First-principles data

| compound | symmetry | system | functional | average volume per atom [Å^3/atom] |
|---|---|---|---|---|
| TaZn<sub>7</sub> | Fm-3m | uniaxially strained by +1.5% along [111] | OFR2 | 14.7 |
| Ge<sub>6</sub>SSe<sub>4</sub>Te | Cm | pressurized to 3 GPa | hybrid DFT (HSE06) | 22.0 |
| Ti2Ir2Co2ZnGa | P-4m2 | - | DFT (r2SCAN) | 13.4 |
| BiI2 | C2/m | - | PBEsol+D3 | 36.9 |
| Li3NbS2Se2 | Cmm2 | +0.8% biaxial strain in the (100) plane | DFT (r2SCAN) | 29.3 |
| NbVTi2O8 | C222 | - | DFT (r2SCAN) | 11.8 |
| SiSe | F-43m | - | DFT-LDA | 26.6 |
| NaAlS<sub>2</sub> | R-3m | - | DFT (r2SCAN) | 21.4 |